Calculated properties

## β-phase Si3N4(0001) at coverages of 6.0 NH2 nm⁻² and 6.0 NH nm⁻², reaction Ga-N-H* + AlCl3 → Ga-N-AlCl2* + HCl (next cycle's ligand exchange; following N-H* + GaMe3 → N-GaMe2* + CH4 and then N-GaMe2* + NH3 → N-GaMe(NH2)* + CH4 and then N-GaMe(NH2)* + NH3 → N-Ga(NH2)2* + CH4; the grafted Ga is bonded to one N and one NH2 of the surface), 1.50 nm² cell
RPBE//r2SCAN+rVV10 results
remark: not checked against measurements; other bonds change too
reaction energy (from the separated reactants to the separated products): -0.23 eV
reaction energy (from the separated reactants to the adsorbed products, before desorption): -1.69 eV
desorption energy of the gaseous product: 1.45 eV

## orthorhombic (Pca2_1) HfO2(001) ferroelectric capacitor with Ti-terminated TiC(111) electrodes at zero bias, 8 cation planes thick, rock-salt TiC strained to fit the film, abrupt single-domain model, polarization counted from cubic fluorite
PBEsol on r2SCAN+rVV10 geometries results
remark: the same calculation in r2SCAN+rVV10 missed its lab check; includes any change in the interface's bonding
change in the electron barrier on polarization switching (pointing away from the electrode minus toward it): 0.43 eV

## aqueous conversion of [BaF(OH)(H2O)4] (roughly pentagonal pyramidal, singlet) to [BaF(OH)(H2O)3] (trigonal bipyramidal, singlet), balanced by liquid water
r2SCAN-D4/SMD//B3LYP-D4 with no outer waters results
remark: not checked against measurements
standard Gibbs energy change at 25 °C: 9.3 kJ/mol

## gas-phase dissociative ionization e⁻ + Se(NH2)(NEt2) → Se(NEt2) + NH2⁺ + 2 e⁻
B2GP-PLYP-D3(BJ)//ωB97X-D3(BJ) results
remark: not checked against measurements
thermochemical threshold energy at 0 K: 13.17 eV

## diamond(100)-(2×1), with one H on each dimer atom, after replacing 11.9 H per nm² by F, 1.01 nm² cell
r2SCAN+rVV10 results
number of broken back bonds in the cell: 0

## reaction Ru(Me-amd)2(CO)2* → Ru(Me-amd)(CO)2* + Me-amd* on Ru(10-15) precovered with 5.9 O per nm², 1.69 nm² cell, Me-amd: N,N'-dimethylacetamidinate
rev-vdW-DF2 results
remark: this method missed its lab check on clean surfaces' barriers; the layer rearranges into a higher form than its reference, and a lower one may exist; the search may have missed a lower arrangement of the layer; it binds differently on the clean surface
energy of the transition state less that on the clean surface, both relative to the gas: 1.68 eV

## 4H-SiC, silicon-site vanadium neighboring an interstitial hydrogen atom, 4H polytype, charge 0, spin 1, on the quasi-cubic site of Si, about Cs symmetry, nucleus: Si with 4 C at 1.85 to 1.93 Å, 2.76 Å from the atom with the most spin
r2SCAN on HSE06 geometries results
remark: the isotropic part lacks core polarization
isotropic ²⁹Si hyperfine coupling a: -21.1 MHz
axial ²⁹Si hyperfine coupling b (A∥ = a + 2b): -0.86 MHz

## (-111) surface of monoclinic ZrO2, hydroxylated with 4.5 bridging OH per nm², reaction O-H* + Si2Cl6 → O-Si(SiCl3)Cl2* + HCl (first ligand exchange; SiCl3 = trichlorosilyl), 1.33 nm² cell
HSE06-D3(BJ)//r2SCAN+rVV10 results
remark: r2SCAN+rVV10 missed its lab check on barriers; a higher saddle may lie on the way; the saddle covers only part of the step
activation barrier (from the adsorbed state): 0.92 eV
transition-state energy (relative to the separated reactants): -2.05 eV
overall barrier (largest rise from any state to a later one, desorption included): 1.60 eV

## gaseous Zr(SMe)4, name: tetrakis(methanethiolato)zirconium
binary-encounter-Bethe (BEB) theory on G0W0 levels//ωB97X-D3(BJ) results
remark: not checked against measurements
electron-impact ionization rate coefficient (Maxwellian electrons, kT = 2 eV): 1.6e-15 m³/s
electron-impact ionization rate coefficient (Maxwellian electrons, kT = 3 eV): 1.1e-14 m³/s
electron-impact ionization rate coefficient (Maxwellian electrons, kT = 5 eV): 6.2e-14 m³/s
electron-impact ionization rate coefficient (Maxwellian electrons, kT = 10 eV): 2.8e-13 m³/s

## bare Mo(110) surface, C atom (bonded to 3 H and Si; one of 3 alike) of intact adsorbed SiMe3F, coverage 0.89 per nm²
PBEsol ΔSCF on r2SCAN+rVV10 geometries results
remark: not checked against measurements; at best metastable, as a reacted form is lower; the hole is probably overscreened in this small cell
core-level C 1s binding-energy shift (relative to C bonded to 3 H and Si in gaseous SiMe3F, after adding the adsorbate-free surface's work function): -1.00 eV

## wurtzite GaN in No. 186, P_N-Be_i pair, charge +1, spin 1/2, about Cs symmetry, nucleus: Be with 2 N at 1.73 Å, 1 P at 2.09 Å and 5 Ga at 2.23 to 2.42 Å, part of the defect and with the most spin
HSE06 results
remark: this charge is never the stable one
net p spin on the atom (in its PAW sphere): 0.122 electrons

## titanium diffusion along the Σ5 (210)[001] symmetric tilt grain boundary in fcc copper
RPBE results
remark: the same calculation in r2SCAN missed its lab check; may depend on the cell's width
migration barrier of the pair of substitutional Ti and a vacancy on Cu sites (along [1-20]): 1.37 eV

## bare a-InGaZnO4, one impact of a neutral 35 eV Ar atom, incident along the normal, aimed at a point 0.1 Å from the middle of the widest gap between the top atoms, on a line that passes 1.13 Å from O 1.8 Å below the top and 1.83 Å from Zn 2.4 Å below the top, slab at 0 K, depths below the host's highest atom, negative above it
r2SCAN molecular dynamics results
remark: one trajectory, not a mean; a learned potential made the glass
kinetic energy of the slab (at 351 fs): 10.53 eV
kinetic energy of the slab (at 392.9 fs): 10.15 eV

## N2H4 on CH2CHCH2-precovered Ir(211) (1.8 CH2CHCH2/nm²), 1.09 nm² cell
rev-vdW-DF2 results
net Bader charge on the adsorbate: 0.25 e
work function change on adsorption: -0.89 eV
highest harmonic wavenumber of the adsorbate: 3400 cm-1

## reaction AlH(CH3)2* → AlH(CH3)* + CH3* on Al-terminated γ-TiAl(110) precovered with 4.4 N(CH3)2 per nm², 1.37 nm² cell
harmonic transition-state theory on optB88-vdW//rev-vdW-DF2 results
remark: the same calculation in rev-vdW-DF2 missed its lab check on clean surfaces' barriers; the layer rearranges into a higher form than its reference, and a lower one may exist; only an estimate, as no saddle converged; further bonds break past the saddle
log10 of the backward rate constant in s⁻¹ (300 °C, per site at unit coverages): -0.6
log10 of the reaction probability per collision from the gas (300 °C, if the layer doesn't block it): -5.2

## reaction CH2OH* → CHOH* + H* on Si-terminated ZrSi2(021) (axes c < a < b)
harmonic transition-state theory on r2SCAN+rVV10//rev-vdW-DF2 results
remark: the same calculation in rev-vdW-DF2 missed its lab check on barriers
log10 of the forward rate constant in s⁻¹ (200 °C): 0.2
log10 of the forward rate constant in s⁻¹ (300 °C): 2.4
log10 of the forward rate constant in s⁻¹ (400 °C): 3.9
log10 of the backward rate constant in s⁻¹ (300 °C, per site at unit coverages): 5.3

## bare tetragonal SrTiO3(001), SrO-ended, ordered monolayer of the phosphonic acid C6H7O3P (R-PO(OH)2 → RPO3H* + H*, R = phenyl, H* on a surface anion)
r2SCAN+rVV10 on rev-vdW-DF2 geometries results
remark: not checked against measurements; a small difference, which magnifies errors; at one density or more, protons moved, so the layer isn't quite the equation's product
reaction energy per added molecule (on going from 3.30 to 4.95 per nm², negative if favourable): -2.8 eV

## hydrogen interstitial (H_i) in amorphous In-Al oxide with In:Al = 2:1, mean over sites
DD-PBE0 results
remark: a learned potential made the glass; not checked against measurements; only 6 of 12 sites gave a value; in r2SCAN it would probably ionise first at most sites; a larger cell would probably lower r2SCAN's barrier at some sites
lowest single-hop barrier (charge -1, from H on metal to a hydroxyl): 1.11 eV

## bare GaAs (110) substrate, N atom (in H3N2; bonded to 2 H and N, and to Ga of the surface) of the adsorbed product of the step N2H4 → NHNH2* + H* (N2H4 dissociates at a bond to H), coverage 0.74 per nm²
HSE06 ΔSCF on r2SCAN+rVV10 geometries results
remark: its lab check passed, but had no case like this; the product may have lower forms
core-level N 1s binding energy (from the vacuum level of the adsorbate-free surface, calibrated to one measured line): 405.33 eV

## hydrogen-terminated germanium (110) with one Ge-H bond per top-layer atom, etch step (*Ge)(*GeH)2Ge• + NF3(g) → (*Ge)(*GeH)2GeF + NF2(g) (the dangling bond taking F from NF3), 1.36 nm² cell
HSE06-D3(BJ)//r2SCAN+rVV10 results
remark: its k-points omit Γ, so the gap may be too wide
theoretical gap of the thin slab with its surface states (before the step): 1.15 eV
highest occupied level of the slab (before the step, relative to vacuum): -5.03 eV
lowest unoccupied level of the slab (before the step, relative to vacuum): -3.88 eV
theoretical gap of the thin slab with its surface states (at the transition state): 1.12 eV
theoretical gap of the thin slab with its surface states (after the step, with any gaseous product gone): 2.47 eV
highest occupied level of the slab (after the step, with any gaseous product gone, relative to vacuum): -5.36 eV

## dimerized Si0.5Ge0.5(100)-2×1 with one H adsorbed at each end of every dimer, reaction Si-H* + InMe3 → Si-InMe2* + CH4 (ligand exchange on a hydrogen-ended surface), 1.22 nm² cell
RPBE//r2SCAN+rVV10 results
remark: not checked against measurements; one random arrangement of the alloy
activation barrier (from the adsorbed state): 1.20 eV
transition-state energy (relative to the separated reactants): 1.53 eV
reverse barrier (from the adsorbed products): 2.21 eV
overall barrier (largest rise from any state to a later one, desorption included): 1.53 eV

## nitrogen substituting for oxygen together with added hydrogen near the amorphous Al2O3/amorphous InGaZn4O7 interface, 2.2 Å into the amorphous InGaZn4O7 from interface 1
r²SCAN results
remark: one site in one model; includes a wider rearrangement of the stack; the passivant doesn't stay bonded at the defect; an unsure charge correction; not checked against measurements
binding energy (positive if bound) relative to a free H atom (charge +4 before and after): 3.48 eV

## bare rutile-phase TiO2 (110) substrate, surface Ti atom (bonded to 5 O, and to C of the adsorbate; 0.9 Å below the adsorbate-free surface's top heavy atom) beside the adsorbed product of the step ZnEt2 → ZnEt* + Et*, coverage 0.87 per nm²
PBEsol ΔSCF on r2SCAN+rVV10 geometries results
remark: its lab check passed, but had no case like this; its calibration, in a metal, may not carry over; the product may have lower forms; less sure, as electrons probably drifted into a level that the hole pulls down; less sure for a transition metal in a compound
core-level Ti 2p3/2 binding energy (from the vacuum level of the adsorbate-free surface, calibrated to one measured line): 462.89 eV

## regular Si atom (as a self-trapping site) near the interface of amorphous HfO2 on amorphous SiO2, 2.9 Å into the amorphous SiO2 from interface 1, at a site bonded to 4 O
HSE06 results
remark: one site in one model; a nearby site is lower; not converged with the cell's size; this method missed its lab check
effective correlation energy U (charge -1): -0.60 eV